Computed values

According to PBEsol, step B, running along a close-packed row and exposing a triangular microfacet, on the titanium-terminated (111) surface of TiN (Fm3̄m) (unreconstructed single-layer step, vicinal (332) surface, terrace width 13.8 Å, second most stable edge termination in PBEsol at mid-range chemical potentials, lowest-coordinated atom Ti (CN 2), deficit of 0.33 N atoms per period relative to bulk and terraces, for the Ti atom with CN 2 (cutoff 2.53 Å)) has an outward displacement from the bulk site (normal to the vicinal surface) of -0.25 Å, a mean change in its bond lengths from the bulk of -6.0 % and a centre of its occupied d states (relative to the Fermi level) of -1.99 eV.

According to r2SCAN, TiSi₂(011̄2) surface (P6₂22) (C40 structure, 15.3 Å slab, relaxed in the 1×1 cell, cut between atomic planes 0.44 Å apart, with 1 Si per cell outermost on one side and 2 Si per cell on the other, on the side cut with 1 Si per cell outermost, for the Si atom 0.24 Å below the outermost atom) (remark: r2SCAN probably overstates the clean faces' magnetism) has an outward displacement from the bulk site of 0.31 Å, a lateral displacement from the bulk site of 1.66 Å, a Bader charge of -0.55 e and a shortest Si-Si distance of 2.322 Å.

According to PBEsol, the non-close-packed step running along [112̄] on the (111) surface of Ni (Fm3̄m) (9-fold coordinated Ni atom (neighbors within 2.94 Å) on the stepped (132) surface with 4.9 Å wide terraces and unreconstructed single-layer steps) has an outward displacement from the bulk site (normal to the vicinal surface) of -0.02 Å, a mean change in its bond lengths from the bulk of -0.8 %, a centre of its occupied d states (relative to the Fermi level) of -1.83 eV and an atomic magnetic moment of 0.69 μB.

At the r2SCAN level, LiTaO₃(101̄1) surface (R3c) (LiNbO₃-type structure, 16.9 Å slab relaxed in a 1×1 surface cell, corrugated cut interlocking by 0.60 Å, O-terminated on both faces, on one face, Ta atom 1.82 Å below the outermost atom) (remark: may depend on the slab's thickness; the slab may have begun to change phase, so it may depend on the thickness) shows an outward displacement from the bulk site of 0.00 Å, a lateral displacement from the bulk site of 0.19 Å, a Bader charge of 2.82 e and a shortest Ta-O distance of 1.81 Å.

According to PBEsol, the step along [001] on the (110) surface of Ir (Fm-3m) (unreconstructed, one layer high, from the vicinal (650) surface with terraces 14.9 Å wide, mean over the Ir atoms with 11 neighbours within 3.25 Å) has an outward displacement from the bulk site (normal to the vicinal surface) of 0.05 Å, a mean change in its bond lengths from the bulk of -0.5 % and a centre of its occupied d states (relative to the Fermi level) of -3.73 eV.

At the r2SCAN level, FeAl(111) surface (Pm3̄m) (16.4 Å slab cleaved between layers 0.82 Å apart to expose Fe and Al on opposite faces, positions optimized in the 1×1 cell, aluminum lying 0.57 Å below the highest atom of the iron face) (remark: a lower, probably false magnetic state was set aside) shows an outward displacement from the bulk site of 0.00 Å, a lateral displacement from the bulk site of 0.00 Å, a Bader charge of 1.67 e and a shortest Al-Fe distance of 2.387 Å.

At the r2SCAN level, PtSi(101) surface (Pnma) (MnP-type structure (b < a < c), 16.3 Å slab relaxed in a 1×1 cell, cleaved between atomic planes 0.78 Å apart, Si-terminated on both sides, Pt atom 0.66 Å below the outermost atom) (remark: in r2SCAN the structure is unstable, or nearly so, even before it's strained) shows an outward displacement from the bulk site of -0.12 Å, a lateral displacement from the bulk site of 0.14 Å, a Bader charge of -0.93 e and a shortest Pt-Si distance of 2.471 Å.

According to PBEsol, the A step (close-packed, with a square microfacet) on the (111) surface of Pt (Fm-3m) (unreconstructed, one layer high, from the vicinal (335) surface with terraces 8.8 Å wide, for the Pt atom with 10 neighbours within 3.32 Å) has an outward displacement from the bulk site (normal to the vicinal surface) of 0.17 Å, a mean change in its bond lengths from the bulk of 0.7 % and a centre of its occupied d states (relative to the Fermi level) of -2.83 eV.

At the PBEsol level, the non-close-packed step running along [112̄] on the (111) surface of NiSi₂ (fluorite structure, unreconstructed, terrace ending in a whole Si-Ni-Si layer, one layer high, from the vicinal (597) surface with terraces 13.3 Å wide, lowest-energy edge termination in PBEsol at midway chemical potentials, whose least coordinated atom is Si with 5 neighbours, stoichiometric, mean over the Ni atoms with 7 neighbours within 2.80 Å) shows an outward displacement from the bulk site (normal to the vicinal surface) of -0.01 Å, a mean change in its bond lengths from the bulk of -0.5 % and a centre of its occupied d states (relative to the Fermi level) of -3.21 eV.

At the r2SCAN level, ScN(110) surface (Fm3̄m) (15.9 Å thick slab, relaxed (1×1) surface cell, cleaved between planes 1.59 Å apart, both surfaces terminated by Sc and N, Sc atom 1.38 Å below the topmost atom) shows an outward displacement from the bulk site of 0.11 Å, a lateral displacement from the bulk site of 0.00 Å, a Bader charge of 1.85 e and a shortest Sc-N distance of 2.108 Å.

According to r2SCAN, Ti₂AlC(0001) surface (P6₃/mmc) (MAX-phase structure, 27.4 Å slab, relaxed in the 1×1 cell, cut between atomic planes 2.28 Å apart, with Ti outermost on one side and Al on the other, on the side cut with Ti outermost, for the outermost Ti atom) (remark: r2SCAN probably overstates the clean faces' magnetism) has an outward displacement from the bulk site of -0.04 Å, a lateral displacement from the bulk site of 0.00 Å, a Bader charge of 1.17 e, a shortest Ti-C distance of 2.081 Å and an atomic magnetic moment of 0.50 μB.

At the r2SCAN level, ZrO₂(100) surface (P4₂/nmc) (tetragonal structure, 18.0 Å slab, relaxed in the 1×1 cell, cut between atomic planes 1.80 Å apart, with Zr and O outermost on both sides, for the Zr atom 0.36 Å below the outermost atom) (remark: may depend on the slab's thickness) shows an outward displacement from the bulk site of -0.19 Å, a lateral displacement from the bulk site of 0.75 Å, a Bader charge of 2.62 e and a shortest Zr-O distance of 2.021 Å.

According to r2SCAN, VSi₂(101̄1) surface (P6₂22) (C40 structure, 16.7 Å slab, relaxed in the 1×1 cell, a corrugated cut whose sides interlock by 0.03 Å, with Si outermost on both sides, for the Si atom 1.00 Å below the outermost atom) (remark: r2SCAN probably overstates the clean faces' magnetism) has an outward displacement from the bulk site of 0.00 Å, a lateral displacement from the bulk site of 0.17 Å, a Bader charge of -0.49 e and a shortest Si-V distance of 2.441 Å.

According to PBEsol, the step edge parallel to [11̄2] between (110) terraces of Rh (Fm3̄m) (11-fold coordinated Rh atom (neighbors within 3.20 Å) on the stepped (5 3 1̄) surface with 4.4 Å wide terraces and unreconstructed single-layer steps) has an outward displacement from the bulk site (normal to the vicinal surface) of 0.00 Å, a mean change in its bond lengths from the bulk of -0.5 % and a centre of its occupied d states (relative to the Fermi level) of -2.97 eV.

At the PBEsol level, the [011̄] step (for a miscut toward (111)) on the (211) surface of W (Im3̄m) (7-fold coordinated W atom (neighbors within 3.28 Å) on the stepped (855) surface with 11.8 Å wide terraces and unreconstructed single-layer steps) shows an outward displacement from the bulk site (normal to the vicinal surface) of -0.27 Å, a mean change in its bond lengths from the bulk of -4.4 % and a centre of its occupied d states (relative to the Fermi level) of -2.13 eV.

According to r2SCAN, InGaZnO₄(0001) surface (R3m) (cation-ordered R3m structure, 17.2 Å slab, relaxed in the 1×1 cell, cut between atomic planes 1.96 Å apart, with O outermost on one side and Ga and O on the other, on the side cut with O outermost, for the Zn atom 0.32 Å below the outermost atom) (remark: a lower structure may be missing; may depend on the slab's thickness) has an outward displacement from the bulk site of 0.03 Å, a lateral displacement from the bulk site of 0.00 Å, a Bader charge of 1.35 e, a shortest Zn-O distance of 1.939 Å and an atomic magnetic moment of 0.05 μB.

At the r2SCAN level, Cu₃Sn(011) surface (Pmmn) (D0a structure, axes b < c < a, 16.0 Å slab, relaxed in the 1×1 cell, cut between atomic planes 0.61 Å apart, with Cu outermost on both sides, for the Cu atom 1.26 Å below the outermost atom) shows an outward displacement from the bulk site of -0.11 Å, a lateral displacement from the bulk site of 0.16 Å, a Bader charge of -0.12 e and a shortest Cu-Cu distance of 2.508 Å.